* GdScO3 (4H), space group P31c, zero stress: r²SCAN+rVV10 (remark: not checked against measurements; the 4H hexagonal cell's phonons weren't tested) average distance from Gd to its bonded neighbors 2.319 angstrom, ECN of Gd 5.7, average distance from Sc to its bonded neighbors 2.100 angstrom, ECN of Sc 5.7
* anatase TiO2 with 2 Gd for Ti and 1 O vacancy in 16 formula units, lowest arrangement found, stress-free, space group P1: r²SCAN+rVV10 (remark: not checked against measurements; the anatase cell is probably only metastable) average distance from Gd to its bonded neighbors 2.246 angstrom, ECN of Gd 5.7, average distance from Ti to its bonded neighbors 1.928 angstrom, ECN of Ti 5.5
* Gd-doped rutile TiO2 with 2 Gd replacing Ti and 1 O vacancy per 12 formula units, stress-free P1 structure, lowest-energy arrangement identified: r²SCAN+rVV10 (remark: not checked against measurements; the rutile cell is partly reconstructed; the rutile cell can't hold a distortion that may lower it) average distance from Gd to its bonded neighbors 2.282 angstrom, shortest nearest-neighbour bond length at Gd sites 2.203 angstrom, ECN of Gd 6.3, largest Gd displacement magnitude u_max from ideal positions 0.49 angstrom, average distance from Ti to its bonded neighbors 1.917 angstrom, shortest nearest-neighbour bond length at Ti sites 1.747 angstrom